Compound  Symmetry  Case  Method  Remark  Result
cubic cadmium telluride  -  Re dopant on a Cd site (Re_Cd), M_tot = 4 μ_B at q = +1, M_tot = 5 μ_B at q = 0, metastable state at q = +1  r²SCAN + one-dimensional multiphonon theory with HSE06 coupling  other routes probably dominate; such values missed their lab check badly, and real capture can be far faster  direct MPE electron capture cross section at 300 K (initial charge +1) 7.1e-20 cm²
low quartz SiO₂(101̄0) with 7.6 vicinal silanols per square nanometre  -  etch step (*O)3Si(OH) + HF(g) + NH3(g) → (*O)2SiF(OH) + *OH + NH3(g) (HF breaking the Si-O back bond, with NH3 as the proton's relay), 1.31 nm² surface cell  rev-vdW-DF2//r²SCAN+rVV10  r2SCAN+rVV10 missed its lab check on barriers; a better way to the gas may need less; a higher saddle may lie on the way; a proton is already shared or passed in the adsorbed state  overall reaction barrier, taken as the greatest climb from any state to a later one on the energy profile including desorption 2.29 eV
polar Pca2₁ phase of Hf₀.₅Zr₀.₅O₂ with 3.12 cat.% Sc and 3.12 cat.% P  -  zero external stress, single Hf₁₅Zr₁₅ScPO₆₄ SQS cell, concerted ferroelectric switching by O migration across the cation layers via Pbcm  DFT-LDA  not checked against measurements  ferroelectric switching barrier 150.2 meV per formula unit; relative energy of the reversed state (initial state = 0, dopants not redistributed) 2.4 meV per formula unit; half the switched polarization along c 73.5 μC/cm²
zinc-blende indium(III) phosphide  F4̄3m, No. 216  P antisite on the In site complexed with a Si dopant on an In site (P_In–Si_In), charge +2, spin 1/2, about Cs symmetry, nucleus: P with 3 P at 2.24 to 2.25 Å, part of the defect, 2.8 Å from the atom with the most spin  HSE  the isotropic part lacks core polarization  ³¹P Fermi contact hyperfine constant 1562 MHz; ³¹P anisotropic hyperfine coupling constant b (A∥ = a + 2b) 67.6 MHz
diamond-cubic germanium  -  Fe at an interstitial site (Feᵢ), at the measured lattice, charge +1, spin 3/2, about C3v symmetry, nucleus: Ge with 4 Ge at 2.43 to 2.44 Å, 4.99 Å from the atom with the most spin  HSE  the isotropic part lacks core polarization  ⁷³Ge A-tensor principal component with the smallest absolute value -1.96 MHz; ⁷³Ge hyperfine principal value A_2 (ordered by magnitude) -1.96 MHz; principal ⁷³Ge HFCC of greatest magnitude -2.94 MHz
amorphous gallium zinc oxide with an atomic Ga:Zn ratio of 5:1  -  O atom (neighbours Ga at 1.85 Å (which has 4 O), Ga at 1.90 Å (4 O), Ga at 1.94 Å (3 O); 2.88 Å from the defect) at an O vacancy (charge 0; the missing O was bonded to 2 Ga and 1 Zn; nearest metals Ga at 1.6 Å, Ga at 1.7 Å, Zn at 2.6 Å, Ga at 3.0 Å and Ga at 3.3 Å), broadening of 1 eV, energy axis shifted so the ZnO peak matches experiment  r²SCAN with a full core hole  not checked against measurements; a learned potential made the glass  X-ray absorption cross section at the single peak of the oxygen K edge 1.54 Mb
product complex of the gas-phase protolysis Rh(CH2CHCHCH2)Cp + CH3CH2OH → Rh(CH2CHCHCH2)(CH3CH2O) + CpH  -  in the singlet electronic state  ωB97X-D3(BJ)  -  S − ΣS(free reactants) at 298 K, 1 bar -172.3 J/(mol K); net Hirshfeld charge on the first reactant moiety 0.26 e
outward diffusion of H at the Ru(0001) surface  -  the most weakly bound atom of an adsorbed layer of 15.7 H atoms/nm² (9 per cell), with the others left on the surface, from its most stable site 2.15 to 4.3 Å deep to that up to 2.15 Å deep  BEEF-vdW on rescaled rev-vdW-DF2 geometries  not checked against measurements; not the effective barrier, as the route passes a lower minimum that would trap the atom  saddle-point energy relative to the initial site, ZPE not included 0.65 eV
fluorinated (1̄11) facet of m-HfO₂ carrying 18.3 F per nm²  -  recoil ejection of HfF5 from the surface, one trajectory at a recoil energy of 11.4 eV, collective outward-normal kick to HfF₅ including bridging ligands, 3 Hf-O and 7 F-Hf surface bonds, Hf 1.78 Å below the highest atom, 1.31 nm² cell, 0 K  r²SCAN molecular dynamics  may be off, as the trajectory didn't conserve energy well  HfF₄ desorption angle, measured from the normal as it comes clear 53 degrees; parallel kinetic energy E_∥ of HfF₄ on clearing the surface 0.90 eV; rovibrational kinetic energy of HfF₄ as it clears the surface 1.01 eV; slab kinetic energy as HfF₄ clears the surface 3.01 eV; maximum substrate atom displacement at the moment of HfF₄ escape 1.21 Å
pristine β-Si₃N₄(0001)  -  O atom (in C12H9Co2O6; bonded to C, and to Si of the surface; O-C 1.32 Å, O-surface Si 1.69 Å; one of 2 alike) of reacted dicobalt hexacarbonyl tert-butylacetylene (split into C12H9Co2O6 (on N and Si) and H (on N)), adsorbate coverage of 0.67 per nm²  r²SCAN ΔSCF on r²SCAN+rVV10 geometries  its lab check passed, but had no case like this; the surface is metastable, as it has a lower form; other products may be lower  E_B(O 1s) (adsorbate-free surface E_vac = 0, calibrated to one experimental line) 537.82 eV
a-In–Ga–Zn–O with cation ratio In:Ga:Zn = 2:3:1  -  O atom (bonded to 1 In and 2 Ga; 2.68 Å from the defect) at an O vacancy (charge +2; the missing O was bonded to 2 In and 1 Ga; nearest metals In at 2.1 Å, In at 2.4 Å, Ga at 2.8 Å, Ga at 3.1 Å and Zn at 3.3 Å)  r²SCAN  not checked against measurements; a learned potential made the glass; includes a lasting rearrangement of the glass; without the cell's charged background, about 0.2 eV higher per unit of positive charge; with the core hole its sign may differ  ΔE_B(O 1s, initial state) with respect to the pristine-film O average -0.09 eV; initial-state ΔBE(O 1s) vs. the same atom without the defect 0.22 eV
a shorted capacitor of polar (Pca21) Hf0.5Zr0.5O2 (001) between Ti-ended TiN(111) electrodes  -  8 cation planes thick, ordered alloy, rock-salt TiN strained to fit the film, abrupt single-domain model, polarization counted from cubic fluorite, polarized from bottom to top, with one added O atom between cation planes 4 and 5 from the bottom, one per 79 Å², neutral cell  spin-polarized r²SCAN+rVV10 on geometries relaxed without spin  not checked against measurements; the added atom left the layer that it was put in; the film became distorted at an interface  E_f of the added O vs. O₂ at 0 K (uncorrected) -4.93 eV